Relaxed structures from a DFT study of Cd on Al's site at the Al core of the 30° Shockley partial in AlP (F-43m)

They can include metastable forms and reference structures, such as a clean host or a free molecule. Learned potentials proposed many of the starting structures, and made any amorphous part.

The defect in the dipole's cell (Al287CdP288, charge +3), relaxed in r2SCAN:
576
Lattice="20.7067 -18.9869 0.9243 19.6401 18.9869 -0.847 0 0 15.4947" pbc="T T T"
P 12.065 9.071 -0.354
Al 27.739 9.876 -0.303
P 16.599 5.921 -0.191
Al 18.838 6.703 -0.156
Al 25.538 6.719 -0.202
P 18.814 9.073 -0.184
P 25.517 9.079 -0.221
Al 14.317 9.852 -0.249
Al 21.05 9.859 -0.176
P 14.342 12.235 -0.239
P 21.053 12.23 -0.156
Al 16.595 13.019 -0.17
Al 23.284 13.018 -0.181
P 21.157 2.752 -0.061
Al 23.373 3.549 -0.076
Al 16.666 3.554 -0.118
P 23.32 5.915 -0.149
P 16.655 15.398 -0.102
P 23.306 15.388 -0.117
Al 18.912 16.202 -0.071
Al 14.696 0.402 0.049
P 12.534 -0.444 0.129
P 19.06 -0.4 0.068
P 25.742 -0.418 0.124
Al 21.284 0.387 0.068
Al 27.916 0.43 0.088
P 16.964 -3.552 0.199
P 23.699 -3.571 0.219
Al 19.191 -2.767 0.174
Al 12.557 -2.817 0.271
Al 25.933 -2.791 0.261
P 28.287 -6.726 0.389
Al 10.359 -6.073 0.442
P 10.396 -3.751 0.448
P 30.546 -3.504 0.399
Al 30.531 -5.916 0.479
P 8.102 -6.76 0.567
Al 5.882 -2.795 0.672
Al 32.826 -2.799 0.722
P 5.93 -0.414 0.804
Al 3.774 0.426 0.901
P 33.067 -0.398 0.966
P 39.792 -0.407 0.99
Al 37.582 0.405 1.027
P 4.087 2.78 1.143
Al 6.365 3.545 1.217
Al 33.368 3.652 1.345
P 6.418 5.917 1.324
P 33.36 5.996 1.424
Al 31.086 0.648 1.47
Al 8.681 6.671 1.505
P 9.251 -0.593 1.605
P 11.03 2.711 1.609
P 31.122 2.935 1.584
Al 28.869 6.79 1.624
P 28.868 9.136 1.628
Al 10.94 9.873 1.563
Al 13.27 3.541 1.729
P 13.215 5.913 1.656
P 26.667 5.945 1.735
Al 15.462 6.699 1.732
P 15.447 9.074 1.699
Al 17.692 9.858 1.75
Al 24.397 9.863 1.723
P 24.395 12.228 1.742
P 17.798 2.759 1.842
Al 26.695 3.585 1.795
P 19.965 5.915 1.79
Al 22.194 6.705 1.784
P 22.169 9.072 1.76
P 17.708 12.233 1.768
Al 19.95 13.023 1.789
Al 22.241 16.203 1.845
P 24.5 2.757 1.871
Al 20.028 3.547 1.863
P 20.001 15.398 1.857
P 15.727 -0.398 2.04
P 22.416 -0.412 2.024
Al 11.358 0.383 1.982
Al 17.948 0.395 2.004
Al 24.62 0.393 2.03
P 18.093 -16.212 2.083
Al 20.337 -15.411 2.059
P 20.394 -13.042 2.149
P 20.326 -3.561 2.12
Al 15.853 -2.765 2.139
Al 22.556 -2.78 2.136
P 29.127 -0.393 2.069
Al 22.639 -12.255 2.165
Al 15.957 -12.217 2.197
P 15.944 -9.858 2.236
P 22.656 -9.881 2.201
Al 18.18 -9.077 2.196
Al 24.902 -9.103 2.25
P 18.152 -6.711 2.188
P 24.894 -6.724 2.23
Al 20.385 -5.93 2.179
P 13.636 -3.567 2.23
P 27.107 -3.558 2.229
Al 13.677 -5.934 2.265
Al 27.138 -5.946 2.303
Al 9.224 -2.896 2.298
Al 29.353 -2.784 2.287
P 29.407 -9.924 2.392
Al 11.468 -9.091 2.37
P 11.455 -6.737 2.404
P 31.664 -6.715 2.442
Al 6.981 -5.977 2.513
Al 33.923 -5.958 2.608
P 6.997 -3.615 2.56
Al 7.241 0.394 2.614
P 33.969 -3.563 2.667
Al 36.248 -2.793 2.758
P 2.744 -0.408 2.847
P 36.415 -0.41 2.932
Al 0.539 0.405 2.885
Al 34.24 0.455 2.945
P 7.544 2.713 3.139
P 34.404 2.802 3.265
Al 32.25 6.763 3.387
Al 9.826 3.454 3.482
Al 29.975 3.674 3.546
P 9.819 5.849 3.469
P 30.01 6.009 3.535
P 12.065 9.07 3.521
Al 12.063 6.679 3.572
Al 14.315 9.856 3.623
Al 27.744 9.898 3.574
P 14.337 12.242 3.63
P 14.406 2.751 3.706
P 27.819 2.792 3.744
P 16.594 5.912 3.684
P 23.322 5.921 3.725
Al 18.834 6.7 3.718
Al 25.539 6.727 3.673
P 18.815 9.072 3.69
P 25.522 9.089 3.654
Al 21.052 9.863 3.698
P 21.065 12.236 3.717
Al 16.591 13.019 3.702
Al 23.299 13.031 3.692
P 21.163 2.756 3.812
Al 16.654 3.541 3.759
Al 23.377 3.556 3.798
P 16.643 15.399 3.768
P 23.356 15.407 3.755
Al 18.898 16.198 3.8
P 19.09 -0.404 3.94
Al 14.539 0.392 3.941
Al 21.301 0.391 3.945
P 21.433 -16.211 3.99
Al 17.01 -15.395 4.034
Al 23.685 -15.415 4.011
Al 19.203 -2.771 4.049
P 12.279 -0.409 4.048
P 25.78 -0.414 3.982
Al 27.956 0.447 3.966
P 17.045 -13.029 4.123
P 23.751 -13.045 4.105
Al 19.287 -12.24 4.093
P 19.292 -9.871 4.131
Al 21.533 -9.088 4.134
P 21.514 -6.716 4.123
Al 17.034 -5.928 4.127
P 16.981 -3.562 4.071
P 23.705 -3.565 4.091
Al 25.941 -2.788 4.138
Al 26.002 -12.266 4.176
P 26.031 -9.887 4.199
Al 14.831 -9.081 4.185
P 14.807 -6.721 4.184
Al 23.754 -5.941 4.154
Al 12.492 -2.772 4.15
P 12.602 -9.879 4.271
Al 28.282 -9.112 4.305
P 28.29 -6.718 4.263
Al 10.304 -5.909 4.324
P 10.256 -3.507 4.336
P 30.555 -3.498 4.278
P 8.093 -6.73 4.443
Al 30.535 -5.915 4.353
Al 5.957 -2.791 4.54
Al 32.836 -2.799 4.601
P 6.224 -0.416 4.63
Al 3.961 0.394 4.747
P 33.07 -0.397 4.853
P 39.738 -0.41 4.862
Al 37.539 0.41 4.895
P 4.119 2.762 5.008
Al 6.385 3.536 5.073
Al 33.37 3.662 5.239
P 6.428 5.912 5.186
P 33.361 6.002 5.311
Al 31.105 0.645 5.412
Al 8.685 6.673 5.371
Al 10.941 9.876 5.436
P 10.986 2.681 5.509
P 31.126 2.933 5.474
P 13.204 5.895 5.533
Al 28.877 6.769 5.487
P 28.872 9.119 5.489
Al 13.246 3.517 5.613
P 26.668 5.943 5.606
Al 15.454 6.69 5.604
P 15.444 9.068 5.568
P 22.166 9.071 5.634
Al 17.69 9.856 5.622
Al 24.394 9.86 5.597
P 17.708 12.233 5.637
P 24.389 12.224 5.621
P 17.801 2.759 5.712
P 24.502 2.755 5.744
Al 20.029 3.549 5.734
Al 26.693 3.586 5.681
P 19.964 5.915 5.663
Al 22.192 6.705 5.658
Al 19.951 13.024 5.658
P 20.004 15.399 5.72
Al 22.244 16.208 5.703
P 15.739 -0.405 5.85
Al 17.953 0.394 5.846
Al 20.33 -15.408 5.933
P 22.433 -0.409 5.899
P 29.13 -0.394 5.949
Al 24.644 0.392 5.9
P 18.084 -16.21 5.957
P 20.389 -13.039 6.022
Al 22.633 -12.248 6.039
P 20.331 -3.559 5.999
Al 15.852 -2.771 5.994
Al 22.562 -2.778 6.012
Al 15.959 -12.215 6.077
P 15.945 -9.856 6.117
P 22.655 -9.876 6.074
Al 18.181 -9.075 6.073
Al 24.901 -9.1 6.126
P 18.153 -6.709 6.067
P 24.896 -6.721 6.105
Al 13.68 -5.943 6.12
Al 20.388 -5.929 6.055
P 13.636 -3.578 6.061
P 27.111 -3.557 6.105
Al 11.238 0.373 6.067
Al 11.468 -9.102 6.207
P 11.456 -6.748 6.206
Al 27.14 -5.945 6.179
Al 29.357 -2.787 6.17
P 29.408 -9.921 6.262
P 31.665 -6.711 6.317
Al 6.973 -5.983 6.4
Al 9.196 -2.89 6.4
Al 33.924 -5.957 6.484
P 6.974 -3.626 6.474
P 33.972 -3.562 6.545
Al 36.251 -2.793 6.636
P 2.767 -0.4 6.647
Al 0.555 0.406 6.708
Al 7.119 0.415 6.704
P 36.416 -0.411 6.816
Al 34.243 0.455 6.843
P 7.505 2.75 7.034
P 9.207 -0.583 7.08
P 34.407 2.801 7.148
P 9.811 5.862 7.344
Al 32.244 6.788 7.27
Al 9.802 3.473 7.37
Al 29.977 3.679 7.441
P 30.009 6.016 7.411
Al 12.06 6.683 7.445
P 12.065 9.073 7.393
Al 27.737 9.878 7.438
Al 25.536 6.718 7.548
P 25.516 9.078 7.526
Al 14.318 9.853 7.493
P 14.343 12.236 7.498
P 14.431 2.756 7.576
P 27.822 2.792 7.623
Al 16.666 3.555 7.629
P 16.599 5.921 7.556
P 23.318 5.916 7.597
Al 18.837 6.704 7.592
P 18.813 9.074 7.564
Al 21.049 9.86 7.573
P 21.052 12.231 7.592
Al 16.596 13.02 7.574
Al 23.283 13.019 7.567
P 16.657 15.4 7.639
P 23.305 15.389 7.631
P 21.157 2.753 7.685
Al 23.373 3.551 7.673
Al 18.914 16.203 7.671
P 19.06 -0.4 7.813
Al 14.695 0.402 7.796
Al 21.283 0.387 7.812
P 21.439 -16.211 7.854
Al 17.011 -15.394 7.913
Al 23.693 -15.417 7.871
P 16.963 -3.553 7.945
Al 19.191 -2.767 7.921
P 12.533 -0.445 7.877
P 25.788 -0.413 7.856
Al 27.964 0.447 7.858
P 17.047 -13.029 7.999
P 23.754 -13.046 7.969
Al 26.008 -12.275 8.042
Al 19.288 -12.24 7.969
P 19.295 -9.872 8.005
Al 21.535 -9.088 8.009
P 21.518 -6.717 7.997
Al 17.025 -5.922 8.001
Al 23.757 -5.939 8.029
P 23.71 -3.565 7.966
Al 12.556 -2.817 8.018
Al 25.946 -2.787 8.017
P 26.033 -9.893 8.07
P 12.584 -9.845 8.147
Al 14.823 -9.07 8.061
P 14.792 -6.707 8.06
P 28.29 -6.719 8.138
Al 28.282 -9.115 8.179
Al 10.358 -6.073 8.188
Al 30.535 -5.915 8.23
P 10.396 -3.751 8.194
P 30.555 -3.498 8.157
P 8.1 -6.759 8.311
Al 5.881 -2.794 8.419
Al 32.837 -2.797 8.482
P 5.929 -0.412 8.55
Al 3.774 0.427 8.646
P 33.065 -0.396 8.736
P 39.799 -0.406 8.721
Al 37.594 0.409 8.755
P 4.087 2.78 8.889
Al 6.365 3.545 8.964
Al 33.368 3.66 9.123
P 6.418 5.917 9.07
P 33.361 6.003 9.181
Al 8.68 6.671 9.252
Al 10.939 9.874 9.311
P 9.251 -0.593 9.355
Al 31.115 0.65 9.356
P 11.03 2.711 9.357
P 31.125 2.941 9.365
P 13.214 5.913 9.403
Al 28.869 6.789 9.357
P 15.446 9.075 9.444
P 28.868 9.135 9.361
Al 13.269 3.541 9.477
P 19.965 5.915 9.538
P 26.668 5.941 9.479
Al 15.461 6.7 9.479
Al 22.194 6.705 9.533
P 22.169 9.072 9.507
Al 17.691 9.86 9.497
Al 24.397 9.863 9.471
P 17.706 12.235 9.515
P 24.394 12.229 9.489
Al 19.948 13.025 9.536
P 17.798 2.759 9.589
P 24.501 2.755 9.616
Al 20.028 3.548 9.61
Al 26.697 3.581 9.566
P 19.999 15.4 9.604
Al 22.239 16.204 9.592
Al 11.357 0.383 9.73
Al 17.948 0.396 9.75
P 18.095 -16.209 9.829
Al 20.338 -15.41 9.804
P 15.727 -0.397 9.786
P 22.423 -0.411 9.759
P 29.126 -0.392 9.837
Al 24.63 0.391 9.765
P 20.395 -13.04 9.895
Al 22.64 -12.254 9.912
P 22.658 -9.88 9.947
Al 18.181 -9.075 9.944
P 18.152 -6.71 9.935
Al 20.386 -5.929 9.925
P 20.327 -3.56 9.865
Al 15.853 -2.765 9.885
Al 22.557 -2.779 9.882
Al 15.958 -12.214 9.951
P 15.945 -9.856 9.984
Al 24.903 -9.102 9.998
P 24.896 -6.723 9.978
Al 13.677 -5.934 10.011
P 13.636 -3.567 9.976
P 27.114 -3.557 9.983
Al 9.223 -2.897 10.045
P 29.406 -9.924 10.138
Al 11.468 -9.091 10.116
P 11.455 -6.737 10.149
Al 27.14 -5.944 10.055
Al 29.363 -2.783 10.057
P 31.664 -6.715 10.192
Al 6.98 -5.977 10.259
P 6.996 -3.615 10.307
Al 33.927 -5.967 10.351
P 33.983 -3.585 10.406
Al 7.239 0.393 10.363
Al 36.253 -2.791 10.503
P 2.744 -0.408 10.591
Al 0.538 0.405 10.627
P 36.467 -0.411 10.656
Al 34.295 0.443 10.71
P 7.543 2.713 10.886
P 34.41 2.801 11.027
Al 32.247 6.774 11.145
Al 9.825 3.453 11.23
P 9.818 5.848 11.216
Al 29.974 3.713 11.331
P 29.998 6.046 11.27
Al 12.062 6.678 11.319
P 12.065 9.069 11.268
Al 27.746 9.896 11.315
P 16.594 5.913 11.431
Al 25.543 6.725 11.421
P 18.814 9.074 11.438
P 25.524 9.088 11.399
Al 14.315 9.854 11.37
Al 21.052 9.864 11.446
P 14.336 12.237 11.378
Al 23.298 13.031 11.44
P 14.407 2.752 11.453
P 27.826 2.779 11.498
Al 16.654 3.542 11.506
Al 23.379 3.553 11.546
P 23.325 5.919 11.471
Al 18.834 6.701 11.466
P 21.063 12.238 11.465
Al 16.588 13.02 11.45
P 16.642 15.399 11.517
P 23.353 15.407 11.503
Al 18.896 16.199 11.549
P 21.163 2.755 11.558
P 21.432 -16.211 11.736
P 19.093 -0.403 11.683
P 25.753 -0.418 11.717
Al 14.541 0.393 11.688
Al 21.305 0.39 11.685
Al 17.007 -15.394 11.785
Al 23.684 -15.416 11.757
Al 19.289 -12.24 11.84
P 16.981 -3.56 11.818
P 23.698 -3.57 11.837
Al 19.204 -2.77 11.795
P 12.28 -0.408 11.795
Al 27.936 0.423 11.755
P 17.051 -13.027 11.872
P 23.75 -13.046 11.851
Al 26.002 -12.268 11.922
P 19.293 -9.871 11.878
P 26.031 -9.889 11.946
Al 14.833 -9.075 11.934
Al 21.533 -9.09 11.881
P 14.808 -6.716 11.931
P 21.511 -6.718 11.869
Al 17.036 -5.925 11.874
Al 23.751 -5.944 11.901
Al 12.492 -2.772 11.897
Al 25.932 -2.79 11.889
P 12.603 -9.868 12.018
P 28.292 -6.721 12.011
P 30.568 -3.491 12.039
Al 28.282 -9.113 12.052
Al 10.305 -5.909 12.071
Al 30.536 -5.904 12.103
P 10.257 -3.506 12.083
P 8.094 -6.731 12.186
Al 5.956 -2.792 12.288
Al 32.873 -2.798 12.347
P 6.22 -0.417 12.379
Al 3.955 0.393 12.496
P 33.234 -0.467 12.574
P 39.751 -0.411 12.61
Al 37.552 0.404 12.643
P 4.117 2.761 12.755
Al 6.383 3.534 12.821
P 6.426 5.91 12.933
Al 33.356 3.692 12.994
P 33.382 6.033 13.06
Al 8.683 6.671 13.119
Cd 31.117 0.612 13.167
P 31.13 3.066 13.225
Al 28.875 6.783 13.235
P 28.87 9.131 13.237
Al 10.939 9.874 13.183
P 10.986 2.681 13.257
P 13.203 5.894 13.281
P 15.443 9.068 13.318
Al 24.396 9.86 13.344
Al 13.246 3.517 13.361
Al 26.699 3.581 13.427
P 19.966 5.915 13.41
P 26.67 5.942 13.353
Al 15.453 6.691 13.353
Al 22.195 6.704 13.405
P 22.168 9.071 13.38
Al 17.689 9.856 13.37
P 17.706 12.233 13.386
P 24.39 12.224 13.367
Al 19.949 13.024 13.407
P 17.802 2.759 13.459
P 24.502 2.754 13.492
Al 20.031 3.547 13.481
P 20.002 15.4 13.47
Al 22.242 16.208 13.452
P 15.742 -0.404 13.597
P 22.422 -0.411 13.645
Al 17.957 0.395 13.593
Al 24.632 0.389 13.644
P 18.087 -16.214 13.704
Al 20.329 -15.411 13.681
P 20.328 -3.558 13.746
Al 15.853 -2.77 13.742
P 28.992 -0.46 13.718
P 20.389 -13.042 13.77
Al 22.632 -12.253 13.787
Al 15.971 -12.197 13.824
P 22.65 -9.883 13.821
Al 18.187 -9.068 13.821
P 18.155 -6.704 13.815
Al 20.388 -5.927 13.802
P 13.637 -3.575 13.808
Al 22.558 -2.779 13.758
Al 11.239 0.373 13.814
P 15.953 -9.841 13.864
Al 24.895 -9.111 13.873
P 24.882 -6.737 13.852
Al 27.123 -5.966 13.926
Al 13.681 -5.94 13.867
P 27.083 -3.594 13.851
Al 29.315 -2.79 13.912
P 29.407 -9.924 14.01
Al 11.469 -9.096 13.955
P 11.457 -6.743 13.953
P 31.663 -6.716 14.064
Al 6.976 -5.987 14.147
Al 9.196 -2.891 14.147
Al 33.924 -5.967 14.237
P 6.975 -3.629 14.221
P 33.978 -3.585 14.303
Al 36.249 -2.794 14.388
P 2.763 -0.4 14.399
Al 0.549 0.404 14.465
Al 7.118 0.415 14.451
Al 34.272 0.427 14.548
P 36.451 -0.417 14.578
P 9.207 -0.584 14.824
P 7.504 2.749 14.782
P 34.411 2.784 14.88
Al 32.242 6.796 15.011
Al 9.802 3.472 15.117
P 9.81 5.862 15.092
Al 29.979 3.719 15.155
P 29.998 6.053 15.173
Al 12.06 6.682 15.192
P 14.432 2.755 15.323
P 27.83 2.79 15.367
P 21.438 -16.213 15.604
Al 23.691 -15.419 15.62
Al 17.005 -15.4 15.657
P 17.051 -13.033 15.745
P 23.753 -13.048 15.717
Al 19.288 -12.242 15.716
P 21.513 -6.72 15.745
Al 17.026 -5.919 15.749
Al 26.007 -12.278 15.791
P 19.294 -9.874 15.753
P 26.031 -9.897 15.818
Al 14.824 -9.066 15.808
Al 21.533 -9.091 15.757
P 14.793 -6.703 15.809
Al 23.751 -5.944 15.776
P 12.586 -9.836 15.896
Al 28.281 -9.119 15.927
